{"compound": "Ag2Cd2I3Cl3", "space_group": "Cm, #8", "method": "PBEsol+D3(BJ)", "ΔE_mix vs. C2/m AgCdCl3 and C2/m AgCdI3 [meV/atom]": 27.08}